DFT results

| Compound | System | Method | Hf–I separation for the bond that undergoes scission in the reaction [Å] | Bond order (Mayer) of the Hf–I bond broken on going from reactants to products | H–O separation for the bond that undergoes scission in the reaction [Å] | Bond order (Mayer) of the H–O bond broken on going from reactants to products | Distance between the Hf and O atoms that become bonded in the reaction [Å] | Hf–O Mayer BO (bond made in the reaction) |
|---|---|---|---|---|---|---|---|---|
| prereaction complex for gas-phase formation of Hf(CH3O)2I2 and HI from Hf(CH3O)I3 and CH3OH by protonolysis | spin multiplicity 1 | ωB97X-D3(BJ) | 2.74 | 0.92 | 0.97 | 0.93 | 2.30 | 0.33 |